Calculated properties

With r²SCAN+rVV10, we obtain for a surface Si atom (bonded to 3 Si, and to Cl of the adsorbate; 1.7 Å below the adsorbate-free surface's top heavy atom) beside reacted SiH2Cl2 (split into ClH4NSi (with NH2 from the slab, with no bond to the surface) and Cl (on Si)) on Si(100)-(2×1), with one NH2 and one H on each dimer, and every NH2 on the same side of the row (coverage 0.85 per nm²) (remark: other products may be lower) a length of the shortest silicon–silicon bond of 2.35 Å, a longest Si-Si bond distance of 2.41 Å and a r(Si_surf–Cl_ads) of 2.11 Å. With HSE06 on r²SCAN geometries, we obtain for an H atom (neighbours In at 1.91 Å (which has 5 O), In at 1.96 Å (5 O); nearest O at 2.85 and 2.86 Å) at an O vacancy holding one H (charge +1; as H on metal; the missing O was bonded to 2 In and 1 Zn; nearest metals In at 2.1 Å, In at 2.1 Å, Zn at 2.7 Å, Zn at 3.6 Å and Zn at 3.6 Å) in a-InGaZnO₄ (low density, 5.53 g/cc) (remark: such values missed their lab check, which had only other elements; a learned potential made the glass) a ²H C_Q of 0.061 MHz and an asymmetry ηQ of the quadrupole coupling tensor of 0.13. Calculations on the point defect Ba_Ge in zinc-blende GeSi (F4̄3m, cubic) with r2SCAN meta-GGA yield a number of unpaired electrons in the 0 charge state of 0.0, a number of unpaired electrons in the -1 charge state of 1, a number of unpaired electrons in the -2 charge state of 0.0 and a Ba local moment for q = -1 (PAW sphere) of 0.01 Bohr magnetons. With CCSD(T)//PBE0-D3(BJ), we obtain for the gas-phase reaction Pt(CO)3(SMe2) → Pt(CO)3 + Me2S (remark: not checked against measurements) a bond-breaking enthalpy at 298 K of 38.4 kJ/mol.